DFT results

Cs2I6Po (space group I4/m), ε_biax = +4.5% in the (001) plane by r²SCAN → calculated band gap E_g 1.81 eV
Sc4Co (space group I4/m), +1% biaxial strain in the (100) plane, other dimensions held by r²SCAN+rVV10 → near-Fermi-level density of states (DOS, window half-width ≈ 0.2 eV) 1.098 states/eV per atom
HfZr3Ge2N2 (space group P3m1) by r²SCAN+rVV10 (remark: doubtful: it includes the strain energy of another functional's geometry) → heat of formation -1.34 eV per atom
BaO3PbSn (space group Cc) by BEEF-vdW → ΔH_mix relative to BaSn2O3 (C2/c) and BaPb2O3 (C2/c) -11.27 meV per atom
Mg2Sn2Sr (space group I4/mmm) by MACE-MPA-0 (machine-learned potential) → elastic modulus C44 12.21 GPa, VRH Poisson's ratio 0.285, aggregate compressional wave velocity V_P 3.622 km s⁻¹, v_t (polycrystal) 1.987 km s⁻¹, Debye temperature derived from elastic moduli 216.8 K
Ni5Ta (space group P-62m) by HSE → near-Fermi-level density of states (DOS, window half-width ≈ 0.2 eV) 0.525 states/eV per atom, Voigt–Reuss–Hill shear modulus 75.23 GPa, modulus of elasticity (Hill average) 203.6 GPa, elastic modulus C11 327.8 GPa, elastic modulus C12 207.0 GPa, elastic modulus C13 150.6 GPa
Zr6Se3S (space group Amm2) by rVV10 → K_0 66 GPa
Al4B2Hf3 (space group R32) by HISS (remark: doubtful: the cell and its end members may not have kept one structure) → ΔH_mix relative to HfB2 (P6/mmm) and HfAl2 (P6/mmm) 362.2 meV per atom
HfTiSb (space group P4/nmm) by r²SCAN → ab-plane electron-phonon resistivity at 300 K 19.15 μΩ·cm, c-axis resistivity due to electron-phonon scattering at 300 K 57.31 μΩ·cm, electron-phonon mass enhancement parameter λ 0.323, mean free path of electrons at 300 K 7.371 nm
AlMoV2 (space group Ama2) by optPBE-vdW → heat of formation -0.20 eV per atom
MoNbS3Se (space group P3m1), under uniaxial strain of -0.75% in the [11-20] direction by HSE06+D3(BJ) → near-Fermi-level density of states (DOS, window half-width ≈ 0.2 eV) 0.353 states/eV per atom, energy relative to the unstrained structure 0.636 meV per atom, σ_uniaxial (tensile > 0) -1.608 GPa
K2S2Te (space group Cmc21) by HSE → cell volume per atom 30.2 Å³/atom
ordered Pt2Ge0.5Si0.5 (space group P4mm) by HSE → heat of formation -0.61 eV per atom
LaAlPAs (space group Cc), on the lattice of InAlPAs by HSE → calculated band gap E_g 0.97 eV
Ge2NiZr (space group P4/nmm) by MACE-MPA-0 (machine-learned potential) (remark: without LO-TO splitting) → highest-frequency Γ mode without LO–TO splitting 259 cm^-1
Cd6S5Te (space group P3m1) by r²SCAN (remark: doubtful: the gap is so narrow that the bands may be inverted) → m_h* (harmonic average over directions) 0.305 m0